Calculated properties

MACE-MPA-0 (machine-learned potential) gives YAlO3 [C2/m] (remark: without LO-TO splitting) an ω<sub>max</sub>(Γ) of 740 cm-1. DFT-LDA gives face-centered cubic palladium a density of electronic states g(E) within roughly 0.2 eV on either side of the Fermi level of 2.146 states/eV per atom and a mean magnitude of the group velocity on the Fermi surface of 2.978 10⁵ m/s. Tersoff (force field) gives orthorhombic tridymite (silicon(IV) oxide) [C222<sub>1</sub>, #20] (-2.4% biaxial strain in the (001) plane) an E<sub>strained</sub> − E<sub>unstrained</sub> of 7.881 meV/atom and a mean in-plane stress (negative in compression) of -3.318 GPa. r2SCAN+rVV10 predicts that an atomically thin sheet of SnSSe (-1.6% biaxial strain in its plane) (remark: doubtful: the differences between the cells may be largely numerical noise or rounding) has an electron effective mass of 0.33 m₀.